gaseous AgCl(N2), name: chloro(dinitrogen)silver
functional: ωB97X-D3(BJ)
Ag partial atomic charge (Hirshfeld): 0.33 e
Cl partial atomic charge (Hirshfeld): -0.43 e
Hirshfeld charge on the dinitrogen ligand: 0.11 e

gaseous Ag(PH3)⁻, singlet, in loosely held pieces, anion of: (phosphine)silver
functional: ωB97X-D3(BJ)
Ag partial atomic charge (Hirshfeld): -0.87 e

gaseous Ag(C2H4), name: (ethylene)silver
functional: ωB97X-D3(BJ)
Ag partial atomic charge (Hirshfeld): -0.05 e
sum of Hirshfeld atomic charges over the ethylene ligand: 0.05 e
unpaired spin population on silver from Hirshfeld analysis: 0.91
Hirshfeld spin population on the ethylene ligand: 0.09

gaseous Ag(OH)⁺, doublet, cation of: hydroxosilver
functional: ωB97X-D3(BJ)
Ag partial atomic charge (Hirshfeld): 0.80 e
Hirshfeld charge on the hydroxyl group: 0.20 e
unpaired spin population on silver from Hirshfeld analysis: 0.02
Hirshfeld spin density on the hydroxide ligand: 0.98